DFT results

- CdGe(SO4)2 (space group C2/m, monoclinic): DFT-r2SCAN B0 54 GPa